First-principles data

## Ca2IrZnC in P4/mmm, #123, at 10 GPa
SCAN results
electronic density of states near the Fermi level (within about 0.2 eV): 0.423 states/eV per atom

## V3Mo2Cr4 in P-3m1, #164, +4.5% shear strain between [1-100] and [11-20]
DFT-PBEsol results
electronic density of states near the Fermi level (within about 0.2 eV): 0.572 states/eV per atom
energy difference ΔE with respect to the unstrained lattice: 7.400 meV per atom
σ_shear: 4.296 GPa